Simulation summary

gas-phase reaction PMe2(SH) → PMe2 + SH by PBE0-D3(BJ) => P-S bond length to the leaving ligand in the reactant 2.125 Å, cumulative Wiberg-Mayer bond order of the leaving ligand to the remaining fragment 0.97, relaxed force constant of the bond that breaks 224 N/m, atoms-in-molecules (AIM) charge on the leaving ligand in the reactant -0.41 e, bond snapping energy (electronic, unrelaxed fragments) 303 kJ/mol